Calculated properties

bare β-Si3N4 (0001) surface, F atom (bonded to Si of the surface; F-surface Si 1.58 Å; one of 2 alike) of the adsorbed product of the step WF5* → WF4* + F* (earlier: WF6 dissociates at its bond to F), coverage 0.67 per nm² | r2SCAN+rVV10 (remark: the surface is metastable, as it has a lower form; the product may have lower forms) | vertical position with respect to the top non-H surface atom prior to adsorption 0.8 Å
O diffusion along the Σ7 (321)[-111] symmetric tilt grain boundary in bcc Mo | r2SCAN meta-GGA (remark: this method missed its lab check) | sum of migration energy along [-111] and any defect formation energy 0.46 eV | sum of migration energy along [1-45] and any defect formation energy 2.52 eV